Simulation summary

According to r²SCAN, a Zn atom (bonded to 4 O; 3.38 Å from the defect) at an O vacancy (charge +2; the missing O was bonded to 2 Ga and 1 Zn; nearest metals Ga at 2.1 Å, Zn at 2.2 Å, Ga at 2.6 Å, Zn at 3.0 Å and In at 3.2 Å) in amorphous InGaZnO₄ (a-InGaZnO₄) (remark: such values missed their lab check; a learned potential made the glass) has a quadrupole coupling C_Q of ⁶⁷Zn of 29.6 MHz and a field-gradient asymmetry η of 0.66.